Relaxed structures from a DFT study of Re on Ir's site at the 1/2⟨110⟩ edge dislocation in Ir (Fm-3m)

They can include metastable forms and reference structures, such as a clean host or a free molecule. Learned potentials proposed many of the starting structures, and made any amorphous part.

The defect in the dipole's cell (Ir743Re), relaxed in PBEsol with the first 502 atoms held:
744
Lattice="42.242 0 0 0.0701 26.5451 2.3458 0 0 9.383" pbc="T T T"
Ir 19.674 1.133 0.743
Ir 16.853 1.278 0.72
Ir 14.026 1.4 0.69
Ir 28.224 7.383 0.734
Ir 30.926 7.353 0.733
Ir 33.63 7.372 0.733
Ir 36.332 7.435 0.734
Ir 25.526 7.457 0.736
Ir 39.026 7.532 0.736
Ir 22.84 7.565 0.741
Ir 41.702 7.654 0.747
Ir 30.897 0.72 0.81
Ir 33.708 0.748 0.805
Ir 28.086 0.762 0.802
Ir 36.507 0.834 0.788
Ir 25.286 0.861 0.784
Ir 22.484 0.992 0.763
Ir 39.303 0.955 0.769
Ir 42.103 1.085 0.75
Ir 20.177 7.7 0.76
Ir 2.107 7.796 0.775
Ir 17.555 7.863 0.803
Ir 4.707 7.96 0.83
Ir 7.276 8.044 0.896
Ir 9.841 8.022 0.949
Ir 12.414 8.031 0.931
Ir 14.977 8.009 0.867
Ir 6.8 3.602 1.431
Ir 9.733 3.622 1.377
Ir 12.665 3.618 1.392
Ir 26.747 3.003 1.547
Ir 23.969 3.109 1.533
Ir 37.836 3.08 1.538
Ir 21.181 3.238 1.515
Ir 40.616 3.198 1.523
Ir 1.162 3.329 1.503
Ir 18.383 3.382 1.49
Ir 3.962 3.468 1.474
Ir 15.565 3.534 1.456
Ir 26.924 9.634 1.507
Ir 29.598 9.582 1.502
Ir 32.273 9.576 1.502
Ir 34.949 9.616 1.505
Ir 24.257 9.728 1.515
Ir 37.622 9.698 1.511
Ir 40.283 9.813 1.522
Ir 0.686 9.95 1.541
Ir 21.604 9.854 1.529
Ir 32.251 16.246 1.454
Ir 27.051 16.293 1.478
Ir 29.657 16.252 1.456
Ir 34.857 16.272 1.474
Ir 24.436 16.409 1.514
Ir 37.472 16.372 1.509
Ir 21.813 16.566 1.547
Ir 29.52 2.937 1.554
Ir 32.292 2.931 1.555
Ir 35.063 2.984 1.55
Ir 18.97 10.005 1.554
Ir 13.737 10.248 1.623
Ir 16.351 10.158 1.589
Ir 19.172 16.71 1.567
Ir 8.284 5.759 2.011
Ir 11.192 5.761 1.983
Ir 14.15 5.728 2.069
Ir 30.959 18.503 2.138
Ir 17.116 5.632 2.23
Ir 5.264 5.703 2.182
Ir 25.824 18.547 2.247
Ir 28.391 18.484 2.179
Ir 33.528 18.474 2.174
Ir 36.094 18.517 2.24
Ir 30.916 5.138 2.314
Ir 25.435 5.249 2.306
Ir 28.178 5.171 2.312
Ir 33.652 5.159 2.313
Ir 36.393 5.227 2.308
Ir 39.138 5.327 2.3
Ir 22.684 5.359 2.296
Ir 41.892 5.447 2.288
Ir 19.923 5.49 2.277
Ir 2.424 5.579 2.26
Ir 28.289 11.823 2.272
Ir 30.942 11.795 2.265
Ir 33.597 11.81 2.27
Ir 25.635 11.898 2.285
Ir 36.253 11.873 2.282
Ir 22.99 12.017 2.301
Ir 38.904 11.98 2.296
Ir 20.355 12.164 2.323
Ir 23.235 18.714 2.306
Ir 20.597 18.867 2.339
Ir 21.048 25.434 2.341
Ir 18.241 25.573 2.321
Ir 17.726 12.317 2.352
Ir 29.523 25.076 2.418
Ir 32.396 25.071 2.42
Ir 35.229 25.132 2.395
Ir 26.69 25.154 2.39
Ir 23.864 25.29 2.364
Ir 38.052 25.254 2.368
Ir 29.635 14.025 3.025
Ir 32.262 14.019 3.023
Ir 27.004 14.073 3.048
Ir 34.894 14.053 3.044
Ir 26.686 0.806 3.139
Ir 35.109 0.785 3.143
Ir 23.885 0.924 3.119
Ir 37.904 0.892 3.124
Ir 40.702 1.019 3.105
Ir 21.08 1.062 3.099
Ir 18.266 1.205 3.077
Ir 15.44 1.345 3.052
Ir 26.874 7.415 3.08
Ir 29.575 7.362 3.079
Ir 32.278 7.357 3.079
Ir 34.981 7.399 3.079
Ir 24.181 7.507 3.083
Ir 37.68 7.48 3.08
Ir 21.505 7.63 3.094
Ir 40.367 7.59 3.086
Ir 0.788 7.722 3.104
Ir 18.86 7.777 3.123
Ir 3.413 7.877 3.145
Ir 37.529 14.145 3.074
Ir 24.372 14.179 3.08
Ir 21.742 14.33 3.109
Ir 19.109 14.479 3.132
Ir 19.435 21.139 3.143
Ir 29.49 0.733 3.153
Ir 32.305 0.725 3.155
Ir 16.264 7.949 3.179
Ir 5.994 8.019 3.209
Ir 13.695 8.034 3.247
Ir 36.879 20.834 3.233
Ir 25.017 20.865 3.222
Ir 22.2 21.005 3.166
Ir 8.557 8.041 3.273
Ir 11.129 8.018 3.297
Ir 28.017 20.781 3.396
Ir 33.872 20.767 3.407
Ir 30.95 20.757 3.455
Ir 8.262 3.624 3.741
Ir 11.193 3.619 3.722
Ir 19.783 3.308 3.849
Ir 2.56 3.398 3.836
Ir 5.374 3.54 3.803
Ir 16.979 3.456 3.82
Ir 14.134 3.597 3.773
Ir 28.261 9.602 3.85
Ir 30.936 9.573 3.847
Ir 33.611 9.59 3.849
Ir 30.954 16.247 3.798
Ir 25.744 16.341 3.842
Ir 28.356 16.264 3.81
Ir 33.552 16.252 3.807
Ir 36.164 16.313 3.837
Ir 30.906 2.926 3.9
Ir 28.134 2.964 3.897
Ir 33.677 2.951 3.899
Ir 36.449 3.028 3.89
Ir 25.36 3.052 3.886
Ir 39.225 3.137 3.877
Ir 22.576 3.172 3.871
Ir 42.009 3.262 3.859
Ir 25.59 9.676 3.856
Ir 36.286 9.652 3.853
Ir 22.928 9.787 3.867
Ir 38.954 9.752 3.861
Ir 20.285 9.927 3.886
Ir 41.608 9.879 3.876
Ir 17.659 10.085 3.916
Ir 38.783 16.446 3.872
Ir 23.126 16.487 3.878
Ir 20.495 16.641 3.904
Ir 17.845 16.773 3.92
Ir 20.944 23.258 3.926
Ir 18.154 23.39 3.906
Ir 15.043 10.213 3.953
Ir 35.338 22.936 3.996
Ir 26.57 22.961 3.989
Ir 23.743 23.113 3.952
Ir 38.165 23.075 3.957
Ir 29.488 22.9 4.053
Ir 32.415 22.896 4.056
Ir 9.744 5.763 4.33
Ir 6.777 5.737 4.43
Ir 12.648 5.752 4.35
Ir 15.676 5.691 4.517
Ir 29.673 18.494 4.498
Ir 32.246 18.492 4.493
Ir 24.061 5.301 4.647
Ir 37.765 5.274 4.65
Ir 21.305 5.423 4.634
Ir 40.514 5.385 4.641
Ir 1.031 5.513 4.623
Ir 3.833 5.646 4.58
Ir 18.526 5.561 4.604
Ir 29.616 11.803 4.613
Ir 32.269 11.797 4.612
Ir 34.925 11.836 4.621
Ir 26.962 11.855 4.624
Ir 37.58 11.921 4.634
Ir 24.311 11.953 4.638
Ir 27.109 18.498 4.558
Ir 34.81 18.48 4.551
Ir 24.535 18.626 4.624
Ir 37.382 18.587 4.618
Ir 29.547 5.148 4.66
Ir 32.284 5.142 4.66
Ir 26.807 5.205 4.655
Ir 35.022 5.188 4.657
Ir 40.225 12.045 4.651
Ir 21.671 12.089 4.657
Ir 19.04 12.241 4.683
Ir 16.41 12.382 4.713
Ir 21.922 18.794 4.672
Ir 19.265 18.933 4.693
Ir 25.277 25.217 4.721
Ir 36.641 25.188 4.726
Ir 39.46 25.323 4.703
Ir 22.454 25.363 4.698
Ir 19.644 25.504 4.677
Ir 16.84 25.638 4.656
Ir 28.104 25.104 4.752
Ir 30.959 25.069 4.769
Ir 33.817 25.09 4.755
Ir 19.675 1.132 5.434
Ir 42.103 1.085 5.442
Ir 16.853 1.279 5.411
Ir 14.027 1.4 5.381
Ir 28.224 7.383 5.425
Ir 30.926 7.353 5.424
Ir 33.63 7.372 5.425
Ir 36.332 7.435 5.425
Ir 25.526 7.457 5.427
Ir 39.026 7.532 5.428
Ir 22.84 7.565 5.433
Ir 41.702 7.653 5.439
Ir 28.32 14.043 5.38
Ir 30.949 14.017 5.367
Ir 33.577 14.03 5.377
Ir 25.687 14.118 5.41
Ir 36.212 14.091 5.404
Ir 38.845 14.211 5.434
Ir 23.057 14.252 5.441
Ir 30.897 0.719 5.501
Ir 33.708 0.748 5.496
Ir 28.086 0.762 5.494
Ir 36.507 0.834 5.479
Ir 25.286 0.861 5.475
Ir 22.484 0.992 5.455
Ir 39.303 0.955 5.46
Ir 20.177 7.7 5.451
Ir 2.107 7.796 5.467
Ir 17.555 7.863 5.494
Ir 4.706 7.96 5.521
Ir 20.427 14.406 5.467
Ir 17.789 14.546 5.487
Ir 23.603 20.935 5.532
Ir 38.296 20.897 5.538
Ir 20.814 21.075 5.497
Ir 18.057 21.2 5.483
Ir 7.276 8.044 5.588
Ir 9.841 8.022 5.641
Ir 12.414 8.031 5.622
Ir 14.977 8.009 5.559
Ir 26.485 20.814 5.643
Ir 35.393 20.793 5.664
Ir 29.5 20.763 5.789
Ir 32.4 20.757 5.793
Ir 15.564 3.534 6.148
Ir 6.8 3.602 6.122
Ir 9.733 3.622 6.068
Ir 12.665 3.618 6.084
Ir 32.252 16.246 6.146
Ir 29.657 16.252 6.147
Ir 29.52 2.937 6.245
Ir 32.292 2.931 6.246
Ir 26.747 3.003 6.238
Ir 35.063 2.984 6.241
Ir 23.969 3.109 6.225
Ir 37.836 3.08 6.229
Ir 21.181 3.238 6.207
Ir 40.616 3.198 6.214
Ir 1.162 3.329 6.194
Ir 18.384 3.381 6.181
Ir 3.962 3.468 6.166
Ir 26.924 9.634 6.198
Ir 29.598 9.582 6.194
Ir 32.273 9.576 6.193
Ir 34.949 9.616 6.197
Ir 24.257 9.728 6.206
Ir 37.622 9.698 6.203
Ir 40.283 9.813 6.213
Ir 0.686 9.95 6.232
Ir 21.604 9.854 6.221
Ir 18.97 10.005 6.245
Ir 27.051 16.293 6.17
Ir 34.857 16.272 6.165
Ir 24.436 16.409 6.206
Ir 37.472 16.372 6.201
Ir 21.813 16.566 6.238
Ir 13.737 10.248 6.314
Ir 16.351 10.158 6.28
Ir 19.172 16.71 6.259
Ir 25.15 23.037 6.315
Ir 36.757 23.004 6.319
Ir 22.343 23.187 6.283
Ir 19.548 23.326 6.261
Ir 28.011 22.911 6.367
Ir 30.954 22.9 6.408
Ir 33.889 22.899 6.375
Ir 8.284 5.759 6.702
Ir 11.192 5.761 6.675
Ir 14.15 5.728 6.76
Ir 30.959 18.503 6.829
Ir 17.116 5.632 6.922
Ir 5.264 5.703 6.873
Ir 25.824 18.547 6.938
Ir 28.391 18.484 6.871
Ir 33.528 18.475 6.865
Ir 36.094 18.518 6.931
Ir 30.916 5.138 7.006
Ir 25.435 5.249 6.998
Ir 28.178 5.17 7.004
Ir 33.652 5.159 7.005
Ir 36.393 5.227 7
Ir 39.138 5.327 6.992
Ir 22.684 5.359 6.987
Ir 41.892 5.447 6.98
Ir 19.923 5.49 6.968
Ir 2.424 5.579 6.952
Ir 28.289 11.823 6.963
Ir 30.942 11.795 6.957
Ir 33.597 11.81 6.962
Ir 25.635 11.898 6.976
Ir 36.253 11.873 6.973
Ir 22.99 12.017 6.993
Ir 38.904 11.98 6.988
Ir 20.355 12.164 7.015
Ir 17.726 12.317 7.043
Ir 23.235 18.714 6.997
Ir 20.597 18.867 7.031
Ir 21.048 25.434 7.033
Ir 18.241 25.573 7.013
Ir 29.523 25.076 7.109
Ir 32.396 25.071 7.111
Ir 35.229 25.132 7.087
Ir 26.691 25.154 7.082
Ir 23.864 25.29 7.055
Ir 38.052 25.254 7.06
Ir 15.44 1.345 7.743
Ir 29.635 14.025 7.717
Ir 32.262 14.019 7.715
Ir 27.004 14.073 7.74
Ir 34.894 14.053 7.735
Ir 29.49 0.733 7.845
Ir 32.305 0.726 7.846
Ir 26.686 0.806 7.831
Ir 35.109 0.785 7.834
Ir 23.885 0.924 7.811
Ir 37.904 0.892 7.816
Ir 40.702 1.019 7.797
Ir 21.08 1.062 7.791
Ir 18.266 1.205 7.769
Ir 26.874 7.415 7.772
Ir 29.575 7.362 7.77
Ir 32.278 7.357 7.77
Ir 34.981 7.399 7.771
Ir 24.181 7.507 7.775
Ir 37.68 7.48 7.772
Ir 21.505 7.63 7.786
Ir 40.367 7.59 7.777
Ir 0.788 7.722 7.796
Ir 18.86 7.777 7.815
Ir 3.413 7.877 7.837
Ir 37.529 14.145 7.766
Ir 24.372 14.179 7.771
Ir 21.742 14.33 7.801
Ir 19.109 14.479 7.824
Ir 19.435 21.139 7.835
Ir 16.264 7.949 7.87
Ir 5.994 8.019 7.9
Ir 13.695 8.034 7.938
Ir 36.879 20.834 7.925
Ir 25.017 20.865 7.913
Ir 22.2 21.005 7.857
Ir 8.558 8.041 7.964
Ir 11.129 8.018 7.988
Ir 28.017 20.781 8.088
Ir 30.95 20.757 8.147
Ir 33.872 20.767 8.099
Ir 8.262 3.625 8.433
Ir 11.194 3.619 8.413
Ir 19.783 3.308 8.541
Ir 2.56 3.398 8.527
Ir 5.374 3.54 8.494
Ir 16.979 3.456 8.511
Ir 14.134 3.597 8.465
Ir 28.261 9.602 8.542
Ir 30.935 9.573 8.539
Ir 33.611 9.59 8.54
Ir 25.59 9.676 8.547
Ir 36.286 9.652 8.545
Ir 30.954 16.247 8.49
Ir 25.744 16.341 8.533
Ir 28.356 16.264 8.501
Ir 33.552 16.252 8.499
Ir 36.164 16.312 8.528
Ir 30.906 2.926 8.592
Ir 28.134 2.964 8.589
Ir 33.677 2.951 8.591
Ir 36.449 3.028 8.582
Ir 25.359 3.052 8.578
Ir 39.225 3.137 8.568
Ir 22.576 3.172 8.562
Ir 42.009 3.262 8.551
Ir 22.928 9.787 8.558
Ir 38.954 9.752 8.553
Ir 20.285 9.927 8.577
Ir 41.608 9.879 8.567
Ir 17.659 10.085 8.608
Ir 15.043 10.213 8.644
Ir 38.783 16.446 8.564
Ir 23.126 16.487 8.569
Ir 20.495 16.641 8.596
Ir 17.845 16.773 8.612
Ir 23.743 23.113 8.644
Ir 38.165 23.075 8.649
Ir 20.944 23.258 8.617
Ir 18.154 23.39 8.598
Ir 29.487 22.9 8.744
Ir 32.415 22.896 8.747
Ir 35.338 22.936 8.687
Ir 26.57 22.961 8.68
Ir 9.744 5.764 9.022
Ir 12.648 5.752 9.041
Ir 6.776 5.737 9.122
Ir 15.676 5.691 9.209
Ir 27.109 18.498 9.25
Ir 29.673 18.494 9.189
Ir 32.246 18.492 9.185
Ir 34.81 18.48 9.243
Ir 26.807 5.205 9.347
Ir 35.022 5.188 9.348
Ir 24.061 5.301 9.339
Ir 37.765 5.274 9.342
Ir 21.305 5.423 9.326
Ir 40.515 5.385 9.332
Ir 1.031 5.513 9.315
Ir 3.833 5.646 9.271
Ir 18.526 5.561 9.295
Ir 29.616 11.803 9.304
Ir 32.269 11.797 9.303
Ir 34.925 11.836 9.313
Ir 26.962 11.855 9.315
Ir 37.58 11.921 9.326
Ir 24.311 11.953 9.33
Ir 40.225 12.045 9.342
Ir 21.671 12.089 9.349
Ir 24.535 18.626 9.316
Ir 37.382 18.586 9.31
Ir 16.84 25.638 9.348
Ir 29.547 5.148 9.351
Ir 32.284 5.142 9.352
Ir 19.04 12.241 9.374
Ir 16.41 12.382 9.404
Ir 21.922 18.794 9.363
Ir 19.265 18.933 9.385
Ir 28.104 25.105 9.444
Ir 33.817 25.09 9.447
Ir 25.277 25.217 9.413
Ir 36.641 25.188 9.417
Ir 39.46 25.323 9.395
Ir 22.454 25.363 9.389
Ir 19.644 25.504 9.369
Ir 30.959 25.069 9.461
Ir 28.32 14.043 10.071
Ir 30.949 14.017 10.059
Ir 33.577 14.03 10.068
Ir 25.687 14.118 10.101
Ir 36.212 14.091 10.096
Ir 38.845 14.211 10.126
Ir 23.057 14.252 10.132
Ir 20.427 14.406 10.159
Ir 17.789 14.546 10.179
Ir 23.603 20.935 10.224
Ir 38.296 20.897 10.23
Ir 20.814 21.075 10.189
Ir 18.057 21.2 10.175
Ir 26.485 20.814 10.335
Ir 35.392 20.793 10.356
Ir 29.5 20.763 10.481
Ir 32.401 20.757 10.484
Ir 25.15 23.037 11.006
Ir 36.757 23.004 11.011
Ir 22.343 23.187 10.975
Ir 19.548 23.326 10.952
Ir 28.011 22.911 11.059
Ir 30.954 22.9 11.099
Ir 33.889 22.899 11.067
Ir 2.668 1.221 0.73
Ir 5.489 1.352 0.707
Ir 8.314 1.439 0.678
Ir 11.181 1.45 0.668
Ir 40.096 16.521 1.542
Ir 3.313 10.1 1.571
Ir 5.931 10.223 1.606
Ir 8.54 10.271 1.633
Ir 11.136 10.271 1.638
Ir 0.493 16.663 1.564
Ir 3.152 16.787 1.577
Ir 16.514 16.827 1.579
Ir 5.827 16.897 1.589
Ir 11.167 16.945 1.589
Ir 13.844 16.908 1.586
Ir 8.487 16.951 1.592
Ir 41.544 12.114 2.315
Ir 1.937 12.261 2.339
Ir 38.682 18.671 2.3
Ir 41.312 18.822 2.337
Ir 40.863 25.39 2.347
Ir 1.424 25.523 2.328
Ir 4.222 25.649 2.308
Ir 7.017 25.747 2.29
Ir 15.441 25.696 2.3
Ir 9.823 25.799 2.281
Ir 12.638 25.779 2.284
Ir 4.57 12.394 2.369
Ir 15.094 12.433 2.384
Ir 7.204 12.479 2.399
Ir 9.834 12.502 2.416
Ir 12.462 12.49 2.409
Ir 1.728 18.95 2.353
Ir 17.923 18.994 2.352
Ir 4.445 19.058 2.357
Re 7.128 19.131 2.358
Ir 15.235 19.091 2.356
Ir 9.814 19.166 2.358
Ir 12.546 19.151 2.358
Ir 6.901 1.403 3.038
Ir 12.607 1.434 3.022
Ir 9.742 1.452 3.014
Ir 1.265 1.151 3.086
Ir 4.077 1.29 3.065
Ir 40.161 14.284 3.102
Ir 0.554 14.43 3.125
Ir 3.198 14.563 3.143
Ir 16.465 14.604 3.149
Ir 0.226 21.095 3.146
Ir 2.982 21.211 3.135
Ir 5.734 21.294 3.123
Ir 13.938 21.34 3.126
Ir 16.682 21.255 3.132
Ir 8.452 21.353 3.119
Ir 11.196 21.379 3.123
Ir 5.85 14.664 3.157
Ir 8.503 14.719 3.168
Ir 11.157 14.724 3.17
Ir 13.813 14.687 3.163
Ir 39.7 20.964 3.17
Ir 2.001 10.024 3.9
Ir 4.623 10.169 3.934
Ir 41.413 16.595 3.9
Ir 1.819 16.73 3.916
Ir 4.481 16.836 3.929
Ir 7.156 16.931 3.921
Ir 9.834 16.944 3.938
Ir 12.506 16.934 3.932
Ir 15.18 16.873 3.929
Ir 40.962 23.214 3.93
Ir 1.507 23.342 3.911
Ir 4.276 23.469 3.9
Ir 7.059 23.547 3.885
Ir 15.375 23.502 3.892
Ir 9.839 23.605 3.885
Ir 12.601 23.575 3.883
Ir 7.237 10.257 3.967
Ir 9.84 10.273 3.983
Ir 12.435 10.264 3.979
Ir 5.619 25.704 4.644
Ir 14.041 25.745 4.637
Ir 8.418 25.782 4.629
Ir 11.234 25.799 4.628
Ir 0.62 12.187 4.672
Ir 3.253 12.332 4.699
Ir 5.886 12.443 4.729
Ir 13.777 12.468 4.744
Ir 39.99 18.75 4.668
Ir 0.4 18.889 4.693
Ir 3.083 19.007 4.698
Ir 16.582 19.047 4.701
Ir 5.786 19.099 4.688
Ir 13.886 19.127 4.704
Ir 8.47 19.155 4.688
Ir 11.181 19.166 4.701
Ir 42.264 25.457 4.683
Ir 2.821 25.588 4.665
Ir 8.521 12.494 4.755
Ir 11.148 12.501 4.76
Ir 2.668 1.22 5.422
Ir 5.488 1.353 5.398
Ir 8.315 1.44 5.369
Ir 11.181 1.45 5.361
Ir 41.478 14.358 5.46
Ir 1.874 14.497 5.48
Ir 4.523 14.618 5.496
Ir 7.177 14.681 5.518
Ir 9.831 14.726 5.517
Ir 12.486 14.711 5.513
Ir 15.14 14.652 5.502
Ir 41.089 21.03 5.5
Ir 1.606 21.154 5.485
Ir 4.354 21.262 5.474
Ir 7.094 21.344 5.477
Ir 15.31 21.301 5.474
Ir 9.83 21.38 5.466
Ir 12.566 21.365 5.468
Ir 40.096 16.521 6.233
Ir 2.897 23.403 6.25
Ir 16.763 23.45 6.244
Ir 5.672 23.506 6.234
Ir 13.987 23.544 6.232
Ir 8.445 23.576 6.226
Ir 11.215 23.592 6.229
Ir 3.313 10.1 6.261
Ir 5.931 10.222 6.297
Ir 8.541 10.27 6.324
Ir 11.136 10.271 6.329
Ir 0.492 16.664 6.256
Ir 3.15 16.788 6.268
Ir 16.514 16.827 6.271
Ir 5.82 16.884 6.275
Ir 8.493 16.938 6.28
Ir 11.168 16.946 6.28
Ir 13.844 16.909 6.277
Ir 39.565 23.145 6.288
Ir 0.115 23.279 6.266
Ir 41.544 12.115 7.006
Ir 1.937 12.261 7.03
Ir 38.679 18.672 6.992
Ir 41.31 18.822 7.028
Ir 1.736 18.95 7.044
Ir 17.927 18.994 7.044
Ir 4.414 19.055 7.049
Ir 7.128 19.131 7.05
Ir 15.237 19.091 7.048
Ir 9.845 19.166 7.05
Ir 12.537 19.151 7.049
Ir 40.863 25.39 7.039
Ir 1.423 25.523 7.021
Ir 4.221 25.648 7
Ir 15.441 25.696 6.992
Ir 7.017 25.75 6.981
Ir 9.823 25.798 6.973
Ir 12.638 25.779 6.977
Ir 4.569 12.395 7.06
Ir 15.094 12.433 7.074
Ir 7.204 12.474 7.091
Ir 9.835 12.503 7.107
Ir 12.462 12.49 7.1
Ir 6.901 1.405 7.728
Ir 12.611 1.436 7.714
Ir 9.741 1.452 7.707
Ir 1.263 1.152 7.778
Ir 4.077 1.29 7.756
Ir 40.161 14.284 7.794
Ir 0.554 14.43 7.817
Ir 3.196 14.562 7.834
Ir 16.466 14.605 7.841
Ir 0.226 21.094 7.837
Ir 2.981 21.211 7.828
Ir 5.725 21.304 7.819
Ir 13.938 21.338 7.817
Ir 16.682 21.254 7.824
Ir 8.461 21.365 7.816
Ir 11.198 21.379 7.815
Ir 5.848 14.662 7.852
Ir 8.505 14.717 7.862
Ir 11.159 14.724 7.862
Ir 13.813 14.688 7.854
Ir 39.701 20.963 7.861
Ir 2.002 10.026 8.592
Ir 4.623 10.168 8.625
Ir 41.413 16.594 8.592
Ir 1.82 16.73 8.61
Ir 4.484 16.838 8.621
Ir 7.156 16.913 8.619
Ir 9.831 16.947 8.629
Ir 12.505 16.934 8.626
Ir 15.18 16.873 8.62
Ir 40.963 23.214 8.621
Ir 1.506 23.342 8.603
Ir 4.288 23.458 8.589
Ir 15.374 23.501 8.583
Ir 7.059 23.56 8.568
Ir 9.828 23.591 8.574
Ir 12.602 23.575 8.576
Ir 7.237 10.257 8.657
Ir 9.84 10.273 8.675
Ir 12.434 10.267 8.67
Ir 5.618 25.704 9.337
Ir 14.041 25.745 9.329
Ir 8.419 25.782 9.322
Ir 11.231 25.798 9.319
Ir 0.619 12.187 9.363
Ir 3.252 12.331 9.39
Ir 5.887 12.442 9.422
Ir 8.52 12.494 9.447
Ir 13.778 12.469 9.435
Ir 39.99 18.75 9.359
Ir 0.401 18.889 9.383
Ir 3.083 19.005 9.396
Ir 16.583 19.047 9.392
Ir 5.786 19.098 9.411
Ir 13.886 19.127 9.394
Ir 8.471 19.153 9.411
Ir 11.182 19.164 9.398
Ir 42.265 25.457 9.375
Ir 2.823 25.586 9.356
Ir 11.149 12.499 9.452
Ir 41.477 14.357 10.152
Ir 1.873 14.498 10.172
Ir 4.515 14.603 10.185
Ir 7.176 14.698 10.202
Ir 9.838 14.712 10.207
Ir 12.486 14.712 10.205
Ir 15.14 14.651 10.193
Ir 41.089 21.03 10.192
Ir 1.605 21.154 10.179
Ir 4.349 21.265 10.166
Ir 7.094 21.328 10.173
Ir 15.309 21.301 10.166
Ir 9.834 21.383 10.158
Ir 12.567 21.365 10.163
Ir 2.899 23.402 10.941
Ir 16.763 23.45 10.936
Ir 5.675 23.506 10.928
Ir 13.988 23.544 10.924
Ir 8.442 23.574 10.921
Ir 11.213 23.591 10.92
Ir 39.565 23.146 10.979
Ir 0.114 23.279 10.958
